| Compound | Space group | System | Method | Result |
|---|---|---|---|---|
| NiAs2Se6 | P-31m, No. 162 | - | RPBE | average volume per atom 23 Å³ per atom |
| ordered InP0.8As0.2 | Imm2, No. 44 | - | PET-OMat-S+D3(BJ) (machine-learned potential) | bulk modulus 62 GPa |
| WHfN2 | P-3m1, No. 164 | - | MACE-MPA-0 (machine-learned potential) | average volume per atom 11 Å³ per atom |
| Bi2PbSnO6 | R-3 | - | DFT (PBEsol) | average volume per atom 16 Å³ per atom |
| SnHgNa2 | F-43m, No. 216 | - | DFT (PBEsol) | density of states N(E) averaged over approximately E_F ± 0.2 eV 0.157 states/eV per atom; avg. Fermi velocity v_F 8.067 10⁵ m/s |
| Ti2LaLiO6 | I-42m, No. 121 | at 1.5 GPa | DFT (r2SCAN) | theoretical lowest direct band-gap energy E_dir 2.524 eV |
| Hf5C2N3 | C2/m | - | DFT (PBE) | cell length a 10.75 Å; b 3.242 Å; c lattice constant 7.939 Å; ρ 13.23 g/cm³; average nearest-neighbor distance 2.277 Å; lattice angle β of the conventional cell 119.6 ° |
| CuPt-ordered In0.5Ga0.5As | R3m, No. 160 | +1% isotropic strain within the (0001) plane | DFT (PBE) | lowest zone-centre optic mode frequency (negative when imaginary) 49.19 1/cm |
| Zn3BeSe4 | R3m, No. 160 | - | SevenNet-0+D3(BJ) (machine-learned potential) | average volume per atom 21 Å³ per atom |
| Ta3Mo3N4 | P4mm | - | DFT (PBEsol) | enthalpy of formation -0.9 eV per atom |
| Ga4B2N3Sb3 | Cm, No. 8 | - | DFT (r2SCAN) | average volume per atom 17 Å³ per atom |
| NiCo2RuSi8 | Cmmm, No. 65 | - | PET-OMat-S (machine-learned potential) | lowest zone-centre optic mode frequency (negative when imaginary) 58.83 1/cm |